formula  space group  case  method  remark  Seebeck coefficient (1e+18 cm⁻³ doping, 600 K) [uV/K]  Seebeck coefficient (1e+19 cm⁻³ doping, 600 K) [uV/K]  Seebeck coefficient (1e+20 cm⁻³ doping, 600 K) [uV/K]  Seebeck coefficient (1e+21 cm⁻³ doping, 600 K) [uV/K]
Cs$_{2}$SiF$_{6}$  #225  p-type transport  HSE06 with spin–orbit coupling  The holes are so heavy that they may hop rather than move in bands, which the calculation assumes  897  701  503  303